Simulation summary

When Ca2AgGa3Al4 in C222, #21 is calculated with DFT-HSE06, the density of states within about 0.4 eV of the Fermi level is 0.226 states/eV per atom.

We ran DFT-PBEsol on Zr6NiGe2 in P-62m, #189 and found that its volume is 19.1 Å³/atom.

We ran DFT-HSE06 on Ta3Zr3GaBi2 in P-62m, #189 (remark: doubtful: it includes the strain energy of another functional's geometry) and found that its formation energy is -0.24 eV/atom.

When a neutral indium-site vacancy (V_In) (site 3 of 3) in In5S7 in C2/m, #12 (supercell size: 36 atoms, chemical potential limit: S-rich) is calculated with PBEsol+D3(BJ) (remark: doubtful: it includes the strain energy of another functional's geometry), the formation energy is -0.36 eV.

We ran DFT-HSE06 on BaAuZnIn in R3m, #160 and found that its density of states within about 0.4 eV of the Fermi level is 0.567 states/eV per atom.

When the (100) surface of BaSr2RhO5 in Immm, #71 (film 7.6 angstroms in thickness) is calculated with DFT-PBEsol, the density of states within about 0.2 eV of the Fermi level is 0.433 states/eV per atom, the spin polarisation near the Fermi level is -83.82 % and the largest spin moment on one atom is 0.577 μB.

We ran optB88-vdW on YGaI in P-3m1, #164 and found that its density of states within about 0.2 eV of the Fermi level is 0.163 states/eV per atom.

When the (110) surface of Co5GaAl4 in P4/mmm, #123 (film 4.0 angstroms in thickness) is calculated with DFT-r2SCAN, the work function is 4.56 eV.

When Zr substituting for W in TaWGeSi3 in P4mm (1 in 4) is calculated with DFT-PBEsol, the substitution energy is -0.41 eV.

When neutral silicon on the gold site (Si_Au) in LaYAuSi3 in Fmmm, #69 (relative to the pure elements, supercell of 24 atoms) is calculated with r2SCAN+SOC (remark: doubtful: it includes the strain energy of another functional's geometry), the formation energy is 1.55 eV.

When Pb substituting for Bi in La2BiSbTe2 in P-4m2 (1 in 4) is calculated with SevenNet-0 (machine-learned potential), the substitution energy is 0.23 eV.

When the (001) surface of Ti5Mo in P-1, #2 (film 19.8 angstroms in thickness) is calculated with DFT-PBEsol, the work function is 4.36 eV.